Within DFT-r2SCAN, the (11-20) surface of ScPtNiGa (space group P63mc) (10.4 Å film) is found to have a surface energy of 1.63 J/m2. Within DFT-PBEsol, Al2GaPAs2 (010) (space group #44) (film thickness 17.8 Å) is found to have a surface energy of 0.84 J/m2.